Compound & Symmetry & Functional & E_inv (G0W0, negative for inverted bands) [eV] & Classification margin from one-shot GW [eV] \\
\hline
Rb₂In₂As₂O & C2/m & G₀W₀@HSE06 with spin-orbit coupling & 1.98 & 1.98 \\
Ca₃SbBO₃ & P6₃/mmc & G₀W₀@HSE06 with spin-orbit coupling & 3.73 & 3.73 \\
Ga4SnSb2Se & I-42m & G₀W₀@HSE06 with spin-orbit coupling & 0.65 & 0.65 \\
K₂GeAs₂ & Ibam & G₀W₀@HSE06 with spin-orbit coupling & 2.29 & 2.29 \\
NaCl-type YBi & - & G₀W₀@HSE06 with spin-orbit coupling & -0.04 & 0.04 \\
SrZnSn2 & Cmcm & G₀W₀@HSE06 with spin-orbit coupling & -1.69 & 0.45 \\
Hf₃AsN & Cmcm & G₀W₀@HSE06 with spin-orbit coupling & 0.11 & 0.11 \\
In₃SbTe₂ & Immm & G₀W₀@HSE06 with spin-orbit coupling & 0.26 & 0.26 \\